Simulation summary

crystal & case & method & remark & result \\
\hline
amorphous Ta2O5 with 4.7 OH per nm² & tetrakis(dimethylamido)hafnium adsorbed on a full inhibitor layer of trimethoxy(propyl)silane (bound by Si(nPr)(OMe)3 + H* → SiC5H13O2* + CH4O; 1.6 per nm²), 1.27 nm² cell & transition-state theory on HSE06-D3(BJ)//r2SCAN+rVV10 & not checked against measurements; one patch of a glass that a learned potential made; the slab has a lower form; with estimated vibrations & Arrhenius activation energy of molecular desorption (250 °C) 0.88 eV; log10 of the rate constant of molecular desorption in s⁻¹ (150 °C) 8.6; log10 of the rate constant of molecular desorption in s⁻¹ (250 °C) 10.6; log10 of the rate constant of molecular desorption in s⁻¹ (350 °C) 12.0 \\
bare ruthenium(0001) & HfCl4 adsorbed on a full inhibitor layer of benzaldehyde (bound by benzaldehyde → C7H5O* + ½ H2; 2.5 per nm²), 1.57 nm² cell & transition-state theory on rev-vdW-DF2//r2SCAN+rVV10 & not checked against measurements; the inhibitors move aside, over an unknown barrier; with estimated vibrations & Arrhenius activation energy of molecular desorption (250 °C) 0.96 eV; log10 of the rate constant of molecular desorption in s⁻¹ (150 °C) 6.1; log10 of the rate constant of molecular desorption in s⁻¹ (250 °C) 8.3; log10 of the rate constant of molecular desorption in s⁻¹ (350 °C) 9.8 \\
a-Si$_3$N$_4$ with 4.3 NH$_2$/nm² and 4.3 NH/nm² & Hf(NO3)4 adsorbed on a full inhibitor layer of acetylacetone (enol) (bound by Hacac + NH2* → C5H7O2* + NH3; 3.4 per nm²), 1.16 nm² cell & transition-state theory on HSE06-D3(BJ)//r2SCAN+rVV10 & not checked against measurements; one patch of a glass that a learned potential made; the slab has a lower form; with estimated vibrations & Arrhenius activation energy of molecular desorption (250 °C) 1.42 eV; log10 of the rate constant of molecular desorption in s⁻¹ (150 °C) 3.6; log10 of the rate constant of molecular desorption in s⁻¹ (250 °C) 6.8; log10 of the rate constant of molecular desorption in s⁻¹ (350 °C) 9.0 \\
bare C54-TiSi2(001) & MoOF4 adsorbed, 1.57 nm² cell & transition-state theory on r2SCAN+rVV10 & not checked against measurements; a lower, reacted state exists; the slab has a lower form & Arrhenius activation energy of molecular desorption (250 °C) 2.84 eV; log10 of the prefactor of molecular desorption in s⁻¹ (250 °C) 16.6; log10 of the rate constant of molecular desorption in s⁻¹ (150 °C) -17.2; log10 of the rate constant of molecular desorption in s⁻¹ (250 °C) -10.7; log10 of the rate constant of molecular desorption in s⁻¹ (350 °C) -6.3; log10 of the rate constant of molecular desorption in s⁻¹ (450 °C) -3.2 \\
native oxide of Co metal (wurtzite CoO(0001) model, 5.7 bridging OH groups per nm²) & MoCl5 adsorbed on a full inhibitor layer of aniline (bound by aniline + OH* → C6H6N* + H2O; 3.6 per nm²), 1.40 nm² cell & transition-state theory on HSE06-D3(BJ)//r2SCAN+rVV10 & not checked against measurements; it binds more strongly between the inhibitors; the adsorbed precursor is ionized, so this holds only at about one per cell; with estimated vibrations & Arrhenius activation energy of molecular desorption (400 °C) 1.79 eV; log10 of the rate constant of molecular desorption in s⁻¹ (250 °C) -1.0; log10 of the rate constant of molecular desorption in s⁻¹ (400 °C) 2.9; log10 of the rate constant of molecular desorption in s⁻¹ (550 °C) 5.3 \\
amorphous SiO2 with 4.1 OH per nm² & Mo(CO)6 adsorbed on a full inhibitor layer of pivalic acid (bound by tBuCOOH + OH* → C5H9O2* + H2O; 2.8 per nm²), less one molecule per cell,, 1.45 nm² cell & transition-state theory on r2SCAN+rVV10 & not checked against measurements; one patch of a glass that a learned potential made; the slab has a lower form; with estimated vibrations & Arrhenius activation energy of molecular desorption (250 °C) 0.55 eV; log10 of the prefactor of molecular desorption in s⁻¹ (250 °C) 16.4; log10 of the rate constant of molecular desorption in s⁻¹ (150 °C) 9.8; log10 of the rate constant of molecular desorption in s⁻¹ (250 °C) 11.1; log10 of the rate constant of molecular desorption in s⁻¹ (350 °C) 11.9 \\
amorphous HfO$_2$ film surface with an areal OH density of 6.7/nm² & MoO2Cl2 adsorbed on a full inhibitor layer of acetic acid (bound by AcOH + OH* → C2H3O2* + H2O; 6.7 per nm²), 1.19 nm² cell & transition-state theory on HSE06-D3(BJ)//r2SCAN+rVV10 & not checked against measurements; one patch of a glass that a learned potential made; with estimated vibrations & Arrhenius activation energy of molecular desorption (400 °C) 1.09 eV; log10 of the rate constant of molecular desorption in s⁻¹ (250 °C) 7.4; log10 of the rate constant of molecular desorption in s⁻¹ (400 °C) 9.8; log10 of the rate constant of molecular desorption in s⁻¹ (550 °C) 11.3 \\
amorphous Al$_2$O$_3$ film surface with an areal OH density of 7.2/nm² & MoOCl4 adsorbed on a full inhibitor layer of bis(dimethylamino)dimethylsilane (bound by SiMe2(NMe2)2 + H* → SiC4H12N* + C2H7N; 1.8 per nm²), 1.11 nm² cell & transition-state theory on HSE06-D3(BJ)//r2SCAN+rVV10 & not checked against measurements; its electronic state is in doubt; one patch of a glass that a learned potential made; the slab has a lower form; with estimated vibrations & Arrhenius activation energy of molecular desorption (400 °C) 0.58 eV; log10 of the rate constant of molecular desorption in s⁻¹ (250 °C) 11.0; log10 of the rate constant of molecular desorption in s⁻¹ (400 °C) 12.3; log10 of the rate constant of molecular desorption in s⁻¹ (550 °C) 13.0 \\
bare copper(111) & trichloro(cyclopentadienyl)hafnium adsorbed on a full inhibitor layer of acetylacetone (enol) (bound by Hacac → C5H7O2* + ½ H2; 2.7 per nm²), less one molecule per cell,, 1.48 nm² cell & transition-state theory on optB88-vdW//r2SCAN+rVV10 & not checked against measurements; the inhibitors move aside, over an unknown barrier; with estimated vibrations & Arrhenius activation energy of molecular desorption (250 °C) 0.81 eV; log10 of the rate constant of molecular desorption in s⁻¹ (150 °C) 8.5; log10 of the rate constant of molecular desorption in s⁻¹ (250 °C) 10.4; log10 of the rate constant of molecular desorption in s⁻¹ (350 °C) 11.6 \\
bare tungsten(110) & MoO2Cl2 adsorbed on a full inhibitor layer of dichlorodimethylsilane (bound by SiMe2Cl2 → SiC2H6* + 2 Cl*; 2.0 per nm²), less one molecule per cell,, 1.48 nm² cell & transition-state theory on optB88-vdW//r2SCAN+rVV10 & not checked against measurements; with estimated vibrations & Arrhenius activation energy of molecular desorption (400 °C) 4.27 eV; log10 of the rate constant of molecular desorption in s⁻¹ (250 °C) -23.1; log10 of the rate constant of molecular desorption in s⁻¹ (400 °C) -13.9; log10 of the rate constant of molecular desorption in s⁻¹ (550 °C) -8.1 \\
OH-terminated a-WO$_3$ (4.1 OH/nm²) as a model for tungsten native oxide & (ethylcyclopentadienyl)(pyrrolyl)ruthenium adsorbed, 1.46 nm² cell & transition-state theory on r2SCAN+rVV10 & not checked against measurements; one patch of a glass that a learned potential made & Arrhenius activation energy of molecular desorption (250 °C) 1.40 eV; log10 of the prefactor of molecular desorption in s⁻¹ (250 °C) 18.7; log10 of the rate constant of molecular desorption in s⁻¹ (150 °C) 2.1; log10 of the rate constant of molecular desorption in s⁻¹ (250 °C) 5.3; log10 of the rate constant of molecular desorption in s⁻¹ (350 °C) 7.4; log10 of the rate constant of molecular desorption in s⁻¹ (450 °C) 9.0 \\
amorphous TiO2 with 4.1 OH per nm² & MoO2Cl2 adsorbed on a full inhibitor layer of aniline (bound by aniline + OH* → C6H6N* + H2O; 2.7 per nm²), less one molecule per cell,, 1.46 nm² cell & transition-state theory on rev-vdW-DF2//r2SCAN+rVV10 & not checked against measurements; one patch of a glass that a learned potential made; with estimated vibrations & Arrhenius activation energy of molecular desorption (400 °C) 1.18 eV; log10 of the rate constant of molecular desorption in s⁻¹ (250 °C) 6.5; log10 of the rate constant of molecular desorption in s⁻¹ (400 °C) 9.1; log10 of the rate constant of molecular desorption in s⁻¹ (550 °C) 10.7 \\
TiN(100) (clean surface) & tetrakis(dimethylamido)molybdenum adsorbed on a full inhibitor layer of bis(dimethylamino)dimethylsilane (bound by SiMe2(NMe2)2 → SiC4H12N* + C2H6N*; 1.1 per nm²), 1.78 nm² cell & transition-state theory on optB88-vdW//r2SCAN+rVV10 & not checked against measurements; its electronic state is in doubt; with estimated vibrations & Arrhenius activation energy of molecular desorption (250 °C) 0.80 eV; log10 of the rate constant of molecular desorption in s⁻¹ (150 °C) 9.0; log10 of the rate constant of molecular desorption in s⁻¹ (250 °C) 10.9; log10 of the rate constant of molecular desorption in s⁻¹ (350 °C) 12.1 \\
bare molybdenum(110) & MoCl5 adsorbed on a full inhibitor layer of thiophene (bound by thiophene → C4H4S*; 2.6 per nm²), less one molecule per cell,, 1.54 nm² cell & transition-state theory on r2SCAN+rVV10 & not checked against measurements; with estimated vibrations & Arrhenius activation energy of molecular desorption (400 °C) 4.22 eV; log10 of the prefactor of molecular desorption in s⁻¹ (400 °C) 18.1; log10 of the rate constant of molecular desorption in s⁻¹ (250 °C) -22.7; log10 of the rate constant of molecular desorption in s⁻¹ (400 °C) -13.6; log10 of the rate constant of molecular desorption in s⁻¹ (550 °C) -7.8 \\
hydroxylated m-ZrO$_2$($\bar{1}$11) with 4.5 × 10¹⁴ bridging OH/cm² & HfCl4 adsorbed on a full inhibitor layer of aniline (bound by aniline + OH* → C6H6N* + H2O; 2.3 per nm²), less one molecule per cell,, 1.33 nm² cell & transition-state theory on HSE06-D3(BJ)//r2SCAN+rVV10 & not checked against measurements; with estimated vibrations & Arrhenius activation energy of molecular desorption (250 °C) 3.17 eV; log10 of the rate constant of molecular desorption in s⁻¹ (150 °C) -20.5; log10 of the rate constant of molecular desorption in s⁻¹ (250 °C) -13.2; log10 of the rate constant of molecular desorption in s⁻¹ (350 °C) -8.4 \\